According to DFT (r2SCAN), an O atom (bonded to 2 In and 1 Ga; 2.72 Å from the defect) at an O vacancy (charge +2; the missing O was bonded to 2 In and 2 Ga; nearest metals In at 1.8 Å, Ga at 2.1 Å, In at 2.2 Å, Ga at 2.6 Å and Ga at 3.4 Å) in amorphous In-Ga oxide (In:Ga = 2:1) (remark: not checked against measurements; a learned potential made the glass; includes a lasting rearrangement of the glass; without the cell's charged background, about 0.2 eV higher per unit of positive charge; with the core hole its sign may differ) has an initial-state O 1s core-level binding energy shift relative to the O average in the defect-free film of -0.67 eV and a defect-induced initial-state shift in the O 1s binding energy of the same atom of -0.56 eV. At the DFT (r2SCAN) level, an O atom (bonded to 1 Ga and 3 Zn; 3.32 Å from the defect) at an O vacancy (charge +2; the missing O was bonded to 4 Zn; nearest metals Zn at 2.4 Å, Zn at 2.5 Å, Zn at 2.7 Å, Zn at 2.8 Å and Zn at 3.2 Å) in amorphous Ga-Zn-O with Ga:Zn = 1:2 (remark: not checked against measurements; a learned potential made the glass; without the cell's charged background, about 0.2 eV higher per unit of positive charge; with the core hole its sign may differ) shows an initial-state O 1s core-level binding energy shift relative to the O average in the defect-free film of 0.33 eV and a defect-induced initial-state shift in the O 1s binding energy of the same atom of 0.16 eV. At the DFT (r2SCAN) level, an O atom (neighbours Ga at 1.84 Å (which has 4 O), Ga at 1.97 Å (5 O), Zn at 2.03 Å (5 O), In at 2.64 Å (5 O); 2.25 Å from the defect) at an O vacancy (charge +2; the missing O was bonded to 1 In and 2 Ga; nearest metals Ga at 2.0 Å, In at 2.6 Å, Zn at 2.8 Å, Ga at 2.8 Å and Ga at 3.2 Å) in InGaZnO$_4$ (amorphous, low density, 5.24 g/cm³) (remark: not checked against measurements; a learned potential made the glass; includes a lasting rearrangement of the glass; without the cell's charged background, about 0.2 eV higher per unit of positive charge; with the core hole its sign may differ) shows an initial-state O 1s core-level binding energy shift relative to the O average in the defect-free film of -0.16 eV and a defect-induced initial-state shift in the O 1s binding energy of the same atom of 0.34 eV. At the DFT (r2SCAN) level, an O atom (bonded to 2 In and 2 Zn; 3.99 Å from the defect) at interstitial H (charge -1; as a hydroxyl; nearest metals Ga at 2.4 Å, In at 2.5 Å, Ga at 2.5 Å, Zn at 2.6 Å and Zn at 2.6 Å) in amorphous In-Ga-Zn-O (In:Ga:Zn = 5:1:6) (remark: not checked against measurements; a learned potential made the glass; it may ionize in a larger cell; metals trap two of the electrons, and in HSE06 such forms are almost never as stable as charge +1; includes a lasting rearrangement of the glass; without the cell's charged background, about 0.2 eV higher per unit of positive charge; with the core hole its sign may differ) shows an initial-state O 1s core-level binding energy shift relative to the O average in the defect-free film of -0.24 eV and a defect-induced initial-state shift in the O 1s binding energy of the same atom of -0.26 eV. According to DFT (r2SCAN), an O atom (bonded to 3 Ga; 2.62 Å from the defect) (the higher in shift of 2 such) at interstitial H (charge -1; as H on metal; nearest metals Ga at 1.6 Å, Ga at 2.6 Å, Ga at 2.7 Å, Ga at 2.8 Å and Zn at 2.9 Å) in amorphous Ga-Zn oxide (Ga:Zn = 5:1) (remark: not checked against measurements; a learned potential made the glass; usually not the lowest form at this charge; without the cell's charged background, about 0.2 eV higher per unit of positive charge; with the core hole its sign may differ) has an initial-state O 1s core-level binding energy shift relative to the O average in the defect-free film of 0.54 eV and a defect-induced initial-state shift in the O 1s binding energy of the same atom of 0.61 eV. According to DFT (r2SCAN), an O atom (bonded to 2 In and 1 Ga; 3.01 Å from the defect) at an O vacancy holding one H (charge +1; as H on metal; the missing O was bonded to 3 Ga; nearest metals Ga at 1.7 Å, Ga at 2.0 Å, Ga at 2.3 Å, Ga at 3.3 Å and In at 3.5 Å) in amorphous In-Ga oxide (In:Ga = 1:1) (remark: not checked against measurements; a learned potential made the glass; without the cell's charged background, about 0.2 eV higher per unit of positive charge; with the core hole its sign may differ) has an initial-state O 1s core-level binding energy shift relative to the O average in the defect-free film of -0.12 eV and a defect-induced initial-state shift in the O 1s binding energy of the same atom of 0.24 eV. According to DFT (r2SCAN), an O atom (bonded to 4 In; 2.88 Å from the defect) at an O vacancy holding two H (charge 0; as two H on metals; the missing O was bonded to 3 In; nearest metals In at 2.0 Å, In at 2.1 Å, In at 2.2 Å, In at 3.3 Å and Zn at 3.3 Å) in amorphous In-Zn-O with In:Zn = 5:1 (remark: not checked against measurements; a learned potential made the glass; with the core hole its sign may differ) has an initial-state O 1s core-level binding energy shift relative to the O average in the defect-free film of 0.08 eV and a defect-induced initial-state shift in the O 1s binding energy of the same atom of -0.11 eV. According to DFT (r2SCAN), an O atom (bonded to 1 In and 2 Ga; 2.67 Å from the defect) at an O vacancy with one H 3.1 Å away (charge -1; as H on metal; the missing O was bonded to 2 Ga and 1 Zn; the metals nearest to the vacant site are In at 1.8 Å, Zn at 2.1 Å, Ga at 2.7 Å, In at 3.0 Å and Ga at 3.1 Å) in amorphous In-Ga-Zn-O (In:Ga:Zn = 1:1:2) (remark: not checked against measurements; a learned potential made the glass; it may ionize in a larger cell; metals trap two of the electrons, and in HSE06 such forms are almost never as stable as charge +1; without the cell's charged background, about 0.2 eV higher per unit of positive charge; with the core hole its sign may differ) has an initial-state O 1s core-level binding energy shift relative to the O average in the defect-free film of -0.19 eV and a defect-induced initial-state shift in the O 1s binding energy of the same atom of 0.10 eV. According to DFT (r2SCAN), an O atom (bonded to 1 In and 2 Ga; 2.00 Å from the defect) at interstitial H (charge +1; as a hydroxyl; nearest metals Ga at 2.4 Å, Ga at 2.6 Å, Ga at 2.8 Å, In at 3.1 Å and Zn at 3.1 Å) in amorphous In-Ga-Zn-O (In:Ga:Zn = 2:1:1) (remark: not checked against measurements; a learned potential made the glass; without the cell's charged background, about 0.2 eV higher per unit of positive charge; with the core hole its sign may differ) has an initial-state O 1s core-level binding energy shift relative to the O average in the defect-free film of 0.02 eV and a defect-induced initial-state shift in the O 1s binding energy of the same atom of 0.22 eV. According to DFT (r2SCAN), an O atom (bonded to 2 Ga and 1 Zn; 2.70 Å from the defect) at interstitial H (charge -1; as a hydroxyl; nearest metals Zn at 2.2 Å, Zn at 2.3 Å, Ga at 2.4 Å, Ga at 2.5 Å and Zn at 2.6 Å) in amorphous Ga-Zn-O with Ga:Zn = 1:1 (remark: not checked against measurements; a learned potential made the glass; metals trap two of the electrons; includes a lasting rearrangement of the glass; without the cell's charged background, about 0.2 eV higher per unit of positive charge; with the core hole its sign may differ) has an initial-state O 1s core-level binding energy shift relative to the O average in the defect-free film of -0.13 eV and a defect-induced initial-state shift in the O 1s binding energy of the same atom of 0.34 eV. At the DFT (r2SCAN) level, an O atom (bonded to 1 Ga and 2 Zn; 2.99 Å from the defect) at an O vacancy holding one H (charge -1; as H on metal; the missing O was bonded to 2 Ga and 1 Zn; nearest metals Ga at 1.6 Å, Zn at 1.8 Å, Ga at 3.1 Å, Zn at 3.4 Å and Ga at 3.5 Å) in amorphous Ga-Zn oxide (Ga:Zn = 2:1) (remark: not checked against measurements; a learned potential made the glass; metals trap two of the electrons; without the cell's charged background, about 0.2 eV higher per unit of positive charge; with the core hole its sign may differ) shows an initial-state O 1s core-level binding energy shift relative to the O average in the defect-free film of -0.41 eV and a defect-induced initial-state shift in the O 1s binding energy of the same atom of -0.01 eV. At the DFT (r2SCAN) level, an O atom (bonded to 2 In and 1 Ga; 3.09 Å from the defect) at an O vacancy holding two H (charge +2; as one H on metal and a hydroxyl; the missing O was bonded to 3 Ga; nearest metals Ga at 1.9 Å, Ga at 1.9 Å, Ga at 3.1 Å, Ga at 3.8 Å and Ga at 3.9 Å) in amorphous In-Ga-O with In:Ga = 1:5 (remark: not checked against measurements; a learned potential made the glass; without the cell's charged background, about 0.2 eV higher per unit of positive charge; with the core hole its sign may differ) shows an initial-state O 1s core-level binding energy shift relative to the O average in the defect-free film of 0.22 eV and a defect-induced initial-state shift in the O 1s binding energy of the same atom of 0.12 eV. At the DFT (r2SCAN) level, an O atom (bonded to 2 Ga and 1 Zn; 3.06 Å from the defect) at an O vacancy holding one H (charge -1; as H on metal; the missing O was bonded to 3 Ga; nearest metals Ga at 1.6 Å, Ga at 1.7 Å, Ga at 2.1 Å, Ga at 3.4 Å and Ga at 3.5 Å) in amorphous In-Ga-Zn oxide (In:Ga:Zn = 1:4:1) (remark: not checked against measurements; a learned potential made the glass; metals trap two of the electrons, and in HSE06 such forms are almost never as stable as charge +1; without the cell's charged background, about 0.2 eV higher per unit of positive charge; with the core hole its sign may differ) shows an initial-state O 1s core-level binding energy shift relative to the O average in the defect-free film of -0.01 eV and a defect-induced initial-state shift in the O 1s binding energy of the same atom of -0.05 eV. According to DFT (r2SCAN), an O atom (bonded to 3 Ga; 2.83 Å from the defect) at an O vacancy (charge 0; the missing O was bonded to 3 Ga; nearest metals Ga at 1.4 Å, Ga at 1.6 Å, Ga at 2.3 Å, Ga at 3.1 Å and Ga at 3.6 Å) in am-Ga$_2$O$_3$ (remark: not checked against measurements; a learned potential made the glass; with the core hole its sign may differ) has an initial-state O 1s core-level binding energy shift relative to the O average in the defect-free film of 0.99 eV and a defect-induced initial-state shift in the O 1s binding energy of the same atom of 0.34 eV. According to DFT (r2SCAN), an O atom (bonded to 2 In and 1 Zn; 2.89 Å from the defect) at an O vacancy holding one H (charge +1; as H on metal; the missing O was bonded to 3 In and 1 Zn; nearest metals Zn at 1.9 Å, In at 2.1 Å, In at 2.2 Å, In at 2.8 Å and Zn at 3.0 Å) in amorphous In-Ga-Zn-O (In:Ga:Zn = 5:1:3) (remark: not checked against measurements; a learned potential made the glass; without the cell's charged background, about 0.2 eV higher per unit of positive charge; with the core hole its sign may differ) has an initial-state O 1s core-level binding energy shift relative to the O average in the defect-free film of -0.14 eV and a defect-induced initial-state shift in the O 1s binding energy of the same atom of 0.16 eV. According to DFT (r2SCAN), an O atom (bonded to 2 In and 1 Zn; 3.02 Å from the defect) at an O vacancy with one H 3.9 Å away (charge -1; as H on metal; the missing O was bonded to 2 In and 1 Zn; the metals nearest to the vacant site are Ga at 1.1 Å, Zn at 1.8 Å, Zn at 2.0 Å, In at 3.3 Å and Zn at 3.4 Å) in amorphous In-Ga-Zn-O (In:Ga:Zn = 3:1:1) (remark: not checked against measurements; a learned potential made the glass; it may ionize in a larger cell; metals trap two of the electrons, and in HSE06 such forms are almost never as stable as charge +1; without the cell's charged background, about 0.2 eV higher per unit of positive charge; with the core hole its sign may differ) has an initial-state O 1s core-level binding energy shift relative to the O average in the defect-free film of -0.61 eV and a defect-induced initial-state shift in the O 1s binding energy of the same atom of -0.07 eV. According to DFT (r2SCAN), an O atom (bonded to 1 In, 1 Ga and 1 Zn; 2.85 Å from the defect) at an O vacancy holding two H (charge +2; as one H on metal and a hydroxyl; the missing O was bonded to 2 In, 1 Ga and 1 Zn; nearest metals Zn at 2.0 Å, In at 2.2 Å, In at 2.3 Å, Ga at 2.5 Å and In at 3.4 Å) in amorphous In-Ga-Zn oxide (In:Ga:Zn = 1:2:1) (remark: not checked against measurements; a learned potential made the glass; without the cell's charged background, about 0.2 eV higher per unit of positive charge; with the core hole its sign may differ) has an initial-state O 1s core-level binding energy shift relative to the O average in the defect-free film of -0.16 eV and a defect-induced initial-state shift in the O 1s binding energy of the same atom of 0.30 eV. According to DFT (r2SCAN), an O atom (bonded to 1 In, 2 Ga and 1 Zn; 2.84 Å from the defect) at an O vacancy (charge 0; the missing O was bonded to 1 In and 2 Ga; nearest metals Ga at 1.6 Å, In at 1.7 Å, Ga at 2.8 Å, Ga at 3.2 Å and Ga at 3.6 Å) in amorphous In-Ga-Zn-O (In:Ga:Zn = 2:3:1) (remark: not checked against measurements; a learned potential made the glass; includes a lasting rearrangement of the glass; with the core hole its sign may differ) has an initial-state O 1s core-level binding energy shift relative to the O average in the defect-free film of 0.55 eV and a defect-induced initial-state shift in the O 1s binding energy of the same atom of 0.06 eV. According to DFT (r2SCAN), an O atom (neighbours Ga at 1.88 Å (which has 4 O), Ga at 1.95 Å (3 O), Zn at 2.01 Å (5 O), In at 2.32 Å (5 O); 2.52 Å from the defect) at an O vacancy (charge 0; the missing O was bonded to 2 In, 1 Ga and 1 Zn; nearest metals Zn at 1.5 Å, Ga at 1.7 Å, In at 2.2 Å, In at 2.7 Å and In at 3.2 Å) in amorphous In-Ga-Zn-O (In:Ga:Zn = 3:2:1) (remark: not checked against measurements; a learned potential made the glass; with the core hole its sign may differ) has an initial-state O 1s core-level binding energy shift relative to the O average in the defect-free film of 0.31 eV and a defect-induced initial-state shift in the O 1s binding energy of the same atom of 0.22 eV. At the DFT (r2SCAN) level, an O atom (bonded to 2 In and 2 Ga; 2.89 Å from the defect) at an O vacancy (charge 0; the missing O was bonded to 2 Ga; nearest metals Ga at 1.6 Å, Ga at 1.7 Å, Ga at 2.6 Å, In at 3.3 Å and In at 3.5 Å) in amorphous In-Ga-O with In:Ga = 1:2 (remark: not checked against measurements; a learned potential made the glass; with the core hole its sign may differ) shows an initial-state O 1s core-level binding energy shift relative to the O average in the defect-free film of 0.51 eV and a defect-induced initial-state shift in the O 1s binding energy of the same atom of -0.13 eV. At the DFT (r2SCAN) level, an O atom (bonded to 3 In; 2.91 Å from the defect) at interstitial H (charge -1; as H on metal; nearest metals In at 1.9 Å, In at 2.7 Å, In at 2.9 Å, In at 3.1 Å and In at 3.2 Å) in am-In$_2$O$_3$ (remark: not checked against measurements; a learned potential made the glass; usually not the lowest form at this charge; without the cell's charged background, about 0.2 eV higher per unit of positive charge; with the core hole its sign may differ) shows an initial-state O 1s core-level binding energy shift relative to the O average in the defect-free film of -0.23 eV and a defect-induced initial-state shift in the O 1s binding energy of the same atom of 0.00 eV. At the DFT (r2SCAN) level, an O atom (bonded to 2 In and 2 Zn; 3.80 Å from the defect) at interstitial H (charge -1; as a hydroxyl; nearest metals Zn at 2.3 Å, In at 2.5 Å, Zn at 2.5 Å, Zn at 2.7 Å and In at 3.0 Å) in amorphous In-Zn-O with In:Zn = 1:1 (remark: not checked against measurements; a learned potential made the glass; it may ionize in a larger cell; metals trap two of the electrons, and in HSE06 such forms are almost never as stable as charge +1; includes a lasting rearrangement of the glass; without the cell's charged background, about 0.2 eV higher per unit of positive charge; with the core hole its sign may differ) shows an initial-state O 1s core-level binding energy shift relative to the O average in the defect-free film of -0.17 eV and a defect-induced initial-state shift in the O 1s binding energy of the same atom of 0.05 eV. According to DFT (r2SCAN), an O atom (bonded to 3 In and 1 Zn; 3.52 Å from the defect) at interstitial H (charge +1; as a hydroxyl; nearest metals Ga at 2.4 Å, In at 2.6 Å, In at 2.8 Å, In at 2.9 Å and Zn at 3.2 Å) in amorphous In-Ga-Zn-O (In:Ga:Zn = 10:1:1) (remark: not checked against measurements; a learned potential made the glass; includes a lasting rearrangement of the glass; without the cell's charged background, about 0.2 eV higher per unit of positive charge; with the core hole its sign may differ) has an initial-state O 1s core-level binding energy shift relative to the O average in the defect-free film of -0.37 eV and a defect-induced initial-state shift in the O 1s binding energy of the same atom of -0.09 eV. According to DFT (r2SCAN), an O atom (bonded to 2 In and 1 Zn; 3.05 Å from the defect) at interstitial H (charge -1; as a hydroxyl; nearest metals Zn at 2.4 Å, In at 2.5 Å, Zn at 2.8 Å, Zn at 2.8 Å and Zn at 2.9 Å) in amorphous In-Zn-O with In:Zn = 2:1 (remark: not checked against measurements; a learned potential made the glass; it may ionize in a larger cell; metals trap two of the electrons, and in HSE06 such forms are almost never as stable as charge +1; includes a lasting rearrangement of the glass; without the cell's charged background, about 0.2 eV higher per unit of positive charge; with the core hole its sign may differ) has an initial-state O 1s core-level binding energy shift relative to the O average in the defect-free film of -0.33 eV and a defect-induced initial-state shift in the O 1s binding energy of the same atom of -0.04 eV. According to DFT (r2SCAN), an O atom (bonded to 4 In; 3.35 Å from the defect) at interstitial H (charge +1; as a hydroxyl; nearest metals Ga at 2.5 Å, In at 2.5 Å, In at 2.6 Å, In at 2.6 Å and In at 3.1 Å) in amorphous In-Ga-O with In:Ga = 3:1 (remark: not checked against measurements; a learned potential made the glass; without the cell's charged background, about 0.2 eV higher per unit of positive charge; with the core hole its sign may differ) has an initial-state O 1s core-level binding energy shift relative to the O average in the defect-free film of 0.14 eV and a defect-induced initial-state shift in the O 1s binding energy of the same atom of 0.01 eV. According to DFT (r2SCAN), an O atom (bonded to 2 In and 1 Ga; 3.69 Å from the defect) at two interstitial H from a split H2 (charge 0; as one H on metal and a hydroxyl; the metals nearest to either H are Zn at 1.7 Å, Zn at 1.8 Å, Ga at 2.3 Å, Zn at 2.5 Å and In at 2.7 Å) in amorphous In-Ga-Zn-O (In:Ga:Zn = 1:3:6) (remark: not checked against measurements; a learned potential made the glass; with the core hole its sign may differ) has an initial-state O 1s core-level binding energy shift relative to the O average in the defect-free film of -0.38 eV and a defect-induced initial-state shift in the O 1s binding energy of the same atom of 0.14 eV. At the DFT (r2SCAN) level, an O atom (bonded to 4 Zn; 3.86 Å from the defect) at an O vacancy (charge +2; the missing O was bonded to 4 Zn; nearest metals Zn at 1.9 Å, Zn at 2.2 Å, Zn at 2.5 Å, Zn at 2.5 Å and Zn at 3.3 Å) in amorphous In-Zn-O with In:Zn = 1:5 (remark: not checked against measurements; a learned potential made the glass; without the cell's charged background, about 0.2 eV higher per unit of positive charge; with the core hole its sign may differ) shows an initial-state O 1s core-level binding energy shift relative to the O average in the defect-free film of 0.28 eV and a defect-induced initial-state shift in the O 1s binding energy of the same atom of 0.00 eV. At the DFT (r2SCAN) level, an O atom (bonded to 2 In and 2 Zn; 3.66 Å from the defect) at an O vacancy (charge 0; the missing O was bonded to 2 In and 1 Zn; nearest metals In at 1.6 Å, Zn at 1.6 Å, In at 2.1 Å, Zn at 2.9 Å and Zn at 3.2 Å) in amorphous In-Zn oxide (In:Zn = 1:2) (remark: not checked against measurements; a learned potential made the glass; with the core hole its sign may differ) shows an initial-state O 1s core-level binding energy shift relative to the O average in the defect-free film of -0.47 eV and a defect-induced initial-state shift in the O 1s binding energy of the same atom of -0.02 eV. At the DFT (r2SCAN) level, an O atom (bonded to 2 In and 1 Ga; 2.63 Å from the defect) at an O vacancy holding two H (charge +2; as one H on metal and a hydroxyl; the missing O was bonded to 3 In; nearest metals In at 2.1 Å, In at 2.1 Å, In at 2.2 Å, In at 3.0 Å and In at 3.5 Å) in amorphous In-Ga-Zn-O (In:Ga:Zn = 4:1:1) (remark: not checked against measurements; a learned potential made the glass; the structure isn't a minimum in HSE06; without the cell's charged background, about 0.2 eV higher per unit of positive charge; with the core hole its sign may differ) shows an initial-state O 1s core-level binding energy shift relative to the O average in the defect-free film of 0.41 eV and a defect-induced initial-state shift in the O 1s binding energy of the same atom of 0.09 eV. At the DFT (r2SCAN) level, an O atom (bonded to 1 In, 1 Ga and 1 Zn; 3.49 Å from the defect) at an O vacancy (charge +2; the missing O was bonded to 3 In and 1 Zn; nearest metals Zn at 2.0 Å, In at 2.2 Å, In at 2.6 Å, Zn at 2.8 Å and In at 3.2 Å) in amorphous In-Ga-Zn-O (In:Ga:Zn = 2:1:2) (remark: not checked against measurements; a learned potential made the glass; without the cell's charged background, about 0.2 eV higher per unit of positive charge; with the core hole its sign may differ) shows an initial-state O 1s core-level binding energy shift relative to the O average in the defect-free film of -0.28 eV and a defect-induced initial-state shift in the O 1s binding energy of the same atom of -0.08 eV. According to DFT (r2SCAN), an O atom (bonded to 4 Zn; 3.52 Å from the defect) at an O vacancy holding one H (charge -1; as H on metal; the missing O was bonded to 4 Zn; nearest metals Zn at 1.6 Å, Zn at 1.8 Å, Zn at 1.8 Å, Zn at 2.5 Å and Zn at 3.4 Å) in amorphous Ga-Zn-O with Ga:Zn = 1:5 (remark: not checked against measurements; a learned potential made the glass; metals trap two of the electrons, and in HSE06 such forms are almost never as stable as charge +1; without the cell's charged background, about 0.2 eV higher per unit of positive charge; with the core hole its sign may differ) has an initial-state O 1s core-level binding energy shift relative to the O average in the defect-free film of 0.14 eV and a defect-induced initial-state shift in the O 1s binding energy of the same atom of 0.00 eV.